LDA gives K₂Ti₂F₄Br₃Cl (I4mm) a net magnetic moment μ of 0.2 Bohr magnetons per atom. PBEsol predicts that paramontroseite VO₂ (Pnma) (under +5.4% shear between [001] and [100]) has a net magnetic moment μ of 0.3 Bohr magnetons per atom. rVV10 gives CuSiSO2 (Pmc21) (at 1 GPa) (remark: doubtful: the k-mesh, or the interpolation on it, may be too coarse) a net magnetic moment μ of 0.1 Bohr magnetons per atom. GAM predicts that Ni4Ag (Immm) has a net magnetic moment μ of 0.5 Bohr magnetons per atom. PBEsol predicts that RhPtNi₂Cu₄ (Fmm2) has a net magnetic moment μ of 0.2 Bohr magnetons per atom. HSEsol predicts that CsLiMnTe₂ (I4̄m2) (under biaxial strain of -1.6% in the (001) plane) (remark: not the ground state) has a net magnetic moment μ of 1.0 Bohr magnetons per atom. optB86b-vdW+U predicts that Cu₆SiO₈ (F4̄3m) has a net magnetic moment μ of 0.4 Bohr magnetons per atom. PBEsol+SOC predicts that ZrIrCoAl (F4̄3m) (under biaxial strain of -1.2% in the (001) plane) has a net magnetic moment μ of 0.2 Bohr magnetons per atom. r2SCAN+rVV10 gives YFeB (P4/nmm) a net magnetic moment μ of 0.6 Bohr magnetons per atom. rev-vdW-DF2+SOC predicts that CrRh₂Sn (I4/mmm) (+1% [110] uniaxial strain) has a net magnetic moment μ of 0.0 Bohr magnetons per atom. HSE06 gives MnV2S4 (P-1) (remark: not the ground state) a net magnetic moment μ of 0.0 Bohr magnetons per atom. r2SCAN+rVV10 predicts that PdNi₂Ga (P4/mmm) (in the PdNi₂Al lattice) has a net magnetic moment μ of 0.2 Bohr magnetons per atom.